DFT results

We ran r²SCAN on tetragonal Li4NbO4 (I4/m) and found that its V/N is 11 Å3/atom.